Simulation summary

We ran rev-vdW-DF2 on C2 on O/Mo(110) at an O precoverage of 14.3 atoms/nm² (simulation cell of 1.12 nm² in the surface plane) (remark: the surface itself rearranges; the layer rearranges into a higher form than its reference, and a lower one may exist; an adsorbed atom has sunk below the surface; the search may have missed a lower arrangement of the layer) and found that its shortest C-Mo distance (adsorbate C, surface Mo) is 2.05 Å and its intra-adsorbate C–C bond length is 1.55 Å.

When CH3C* on the Mo/N-terminated β-Mo2N(001) surface is calculated with rev-vdW-DF2, the shortest C-Mo distance (adsorbate C, surface Mo) is 2.17 Å, the shortest H-Mo distance (adsorbate H, surface Mo) is 2.06 Å, the intra-adsorbate C–C bond length is 1.51 Å and the largest C-H bond length inside the adsorbate is 1.17 Å.